monoclinic Sc₄NiRh (C2/c); DFT-r2SCAN; absorptive part of the interband relative permittivity at 3 eV: 14; absorptive part of the interband relative permittivity at 5 eV: 6.8